We ran r2SCAN + Kubo-Greenwood on PBEsol geometries on randomly distributed substitutional F on W sites in wolfram (W) [Im3̄m] (12.0 defects per 100 lattice sites, static lattice, directionally averaged) (remark: spin-orbit coupling, which is left out, would probably raise it; the lattice partly rebuilt itself on relaxing) and found that its residual electrical resistivity is 116 micro-ohm cm and its residual electrical resistivity normalized by defect concentration is 9.7 μΩ cm per % of sites. We ran r2SCAN ΔSCF on the Cu–Zr complex (Cuᵢ–Zr_{Hf}) in baddeleyite-type hafnium(IV) oxide (charge +1, atom: Zr with 7 O at 2.00 to 2.37 Å and 1 Cu at 2.70 Å, part of the defect) (remark: such values missed their lab check, which had only other elements) and found that its Zr 3d binding energy minus that of zirconium substituting for hafnium in charge state 0 is 0.18 eV, its Zr 3d BE shift due to initial-state effects, relative to the Zr-on-Hf defect at q = 0 is 0.21 eV and its final-state screening term in ΔEB(Zr 3d) relative to Zr_Hf(q = 0) is -0.03 eV. We ran DFT-HSE06 on the H–Sn complex (Hᵢ–Sn_{Ga}) in gallium mononitride (GaN) (charge +1, spin 1/2, about Cs symmetry, nucleus: Ga with 4 N at 1.93 to 1.96 Å, 3.23 Å from the atom with the most spin, mean of 2 alike) (remark: this charge is never the stable one; the isotropic part lacks core polarization) and found that its ⁶⁹Ga A-tensor eigenvalue of least magnitude is -11.4 MHz, its ⁶⁹Ga principal hyperfine coupling constant (second largest in magnitude) is -11.9 MHz and its gallium-69 hyperfine parameter along the principal axis of strongest coupling is -13.0 MHz. We ran a mean-field microkinetic model on r2SCAN+rVV10//rev-vdW-DF2 (worse than guessing on published processes) on two-step iridium thermal ALD on an Ir(211) substrate with an Ir(hfacac)(CO)₂–HCOOH pulse sequence (doses: 10 Pa for 2 s then 100 Pa for 10 s, with 5 s purges, hfac: hexafluoroacetylacetonate) (remark: this model missed its lab check; every site acts as a step edge in the model; the precursor already loosens a ligand as it lands; the model has no sink for the precursor's carbon, so any that stays limits growth; self-limited growth) and found that its net Ir GPC at 400 °C is 4.3 atoms/nm². When an O monomer on V(110) is calculated with transition-state theory on PBEsol (remark: the same calculation in r2SCAN+rVV10 missed its lab check on barriers), the single-path hopping rate in the most favorable direction at 25 °C is 2400 s⁻¹, the single-path hopping rate in the most favorable direction at 100 °C is 200000 s⁻¹, the single-path hopping rate in the most favorable direction at 250 °C is 3e+07 s⁻¹ and the single-path hopping rate in the most favorable direction at 400 °C is 4.8e+08 s⁻¹. When a parallel bilayer of GaSe-type InS on ZrSe2 in AbC CaaC stacking (anion positions in capital letters, lowest plane first, strained to remove the lattice mismatch) is calculated with HSE06-D3(BJ) on r2SCAN+rVV10 geometries (remark: not checked against measurements; sensitive to the layer spacing, which this method didn't relax), the energy relative to AbC AbbA stacking is 129.39 meV per unit cell. We ran rev-vdW-DF2 on Sc(MeCp)3 adsorbed on Al/Sc-terminated Al3Sc(111) precovered with 15.3 Al per nm² (lateral cell area: 2.03 nm²) (remark: the surface itself rearranges) and found that its net atoms-in-molecules (AIM) charge of the adsorbate is -0.13 e, its adsorbate-induced work function change is -1.06 eV and its highest harmonic wavenumber of the adsorbate is 3160 cm⁻¹. We ran harmonic transition-state theory on optB88-vdW//rev-vdW-DF2 on TiBr₂* → TiBr* + Br* on the Si/Ti-terminated C54-TiSi₂(131) surface (lattice parameters a < b < c) (remark: the same calculation in rev-vdW-DF2 missed its lab check on barriers; the saddle has no imaginary mode on a rigid slab) and found that its lg(k_fwd/s⁻¹) at 200 °C is 2.4, its lg(k_fwd/s⁻¹) at 300 °C is 4.2, its lg(k_fwd/s⁻¹) at 400 °C is 5.5 and its log10 of the reverse rate constant in s⁻¹ at 300 °C, per site at unit coverages is 10.4. When the reaction ZrH2* + 2 F* → Zr vacancy + ZrH2F2(g) at a top Zr atom (originally bonded to 6 F) on amorphous-state ZrF₄ (A = 1.39 nm² per surface cell) is calculated with r2SCAN+rVV10 (remark: not checked against measurements; one site of one small amorphous model), the desorption energy of the volatile etch product is 3.43 eV. We ran ωB97M-V//ωB97X-D3(BJ) on gaseous BMe3(PMe3) (name: trimethyl(trimethylphosphine)boron) and found that its contribution of phosphorus 3p atomic orbitals to the molecular orbital that loses an electron on vertical ionization is 30 %, its contribution of carbon 2p atomic orbitals to the molecular orbital that loses an electron on vertical ionization is 29 %, its contribution of hydrogen 1s atomic orbitals to the molecular orbital that loses an electron on vertical ionization is 17 %, its contribution of boron 2p atomic orbitals to the molecular orbital that loses an electron on vertical ionization is 15 %, its contribution of phosphorus 3s atomic orbitals to the molecular orbital that loses an electron on vertical ionization is 6 % and its r.m.s. radius of the orbital that loses an electron on vertical ionisation is 2.1 Å. When an extra Hf atom in amorphous Ru50Ti50 (relaxed from the largest voids, mean over sites) is calculated with PBEsol on r2SCAN geometries (remark: not checked against measurements; a learned potential made the glass), the incorporation energy with respect to bulk Hf is -0.38 eV and the E_sol(TS) of the lowest-barrier hop, ref. bulk Hf is 0.80 eV. We ran DFT-HSE06 on Si_Sn point defect in unsupported puckered 2D SnSe (remark: one charge is never the lowest in HSE06 (negative U); such values missed their lab check) and found that its ε(1+/0) − Ev is 0.16 eV, its Ec − ε(1+/0) is 1.44 eV and its CTL (+1/0) w.r.t. vacuum is -4.61 eV. We ran optB86b-vdW on a two-layer WSSe stack with atomic planes S, W, Se, Se, W, S from bottom to top, under interlayer sliding from AbA BcB into AbA CaC stacking (at 2 GPa vertical pressure, sites listed from the bottom up, capitals for anions) (remark: not checked against measurements; sensitive to the choice of valence shells) and found that its Frenkel-Kontorova shear soliton energy is 1.237 eV/nm, its EDW (tensile wall, FK model) is 1.948 eV/nm and its domain wall width w_tensile (FK model) is 5.14 nm. We ran LC-ωPBE-D3(BJ)/SMD//B3LYP-D4 with no outer waters on the aqueous equilibrium [Ir(H2O)6]³⁺ + C2H3N3 ⇌ [Ir(C2H3N3)(H2O)5]³⁺ + H2O (ligand, in any protonation state: 1,2,4-triazole) (remark: the same calculation in ωB97M-V/SMD missed its lab check; the method's mean absolute error on like measurements is 10.4 log units) and found that its log K for binding at 25 °C is 12.6. We ran LAK ΔSCF on r2SCAN geometries on an O atom (bonded to 3 Hf at 2.01 to 2.22 Å; 2.9 Å from the defect's centre; 4.8 Å into the monoclinic HfO2(001) from the electrode's outer plane) at Cl on O's site (2.2 Å into the monoclinic HfO2(001) from the electrode's outer plane) in a stack of metal-insulator-metal stack (monoclinic HfO₂(001), Ti₃AlC(001) electrodes) (remark: atoms' shifts narrowly missed their lab check; one small model of the interface; the stack's own moments are left out; the shift's zero is unsure by a few tenths of an eV) and found that its O 1s binding energy minus its mean over atoms 3 to 5.5 Å from the metal in monoclinic HfO₂(001) without the defect is -0.30 eV. We ran r2SCAN+rVV10 on the etch step *Al + *OH + HF(g) + NH3(g) → *Al-F + H2O(g) + NH3(g) (HF turning OH into H2O, with NH3 as the proton's relay) on hydroxylated α-Al₂O₃(11̄02) with 4.1 μ1-OH and 4.1 μ-OH per nm² (1.22 nm² slab model) and found that its ΔZPE for co-adsorption of both molecules prior to reaction is 0.23 eV and its zero-point vibrational energy (ZPVE) correction to the reaction energy, with reactants and products at infinite separation is 0.02 eV.